1. amorphous SiO₂ surface at a coverage of 4.1 OH per nm², C atom (in C3H9HfNO; bonded to 3 H and N) of the adsorbed product of the step (O)2Hf(NEtMe)2* + H2O → (O)2Hf(NEtMe)(OH)* + HNEtMe (earlier: Hf(NEtMe)4 binds at O-H and loses NEtMe as HNEtMe, then the grafted group loses NEtMe as HNEtMe to another O-H), adsorbate coverage of 0.69 per nm²: HSE06 ΔSCF on r²SCAN+rVV10 geometries (remark: its lab check passed, but had no case like this; one small patch, and a learned potential made the glass; the surface is metastable, as it has a lower form; the product may have lower forms) C 1s binding energy (referenced to the vacuum level of the adsorbate-free surface, calibrated to one measured line) 290.97 eV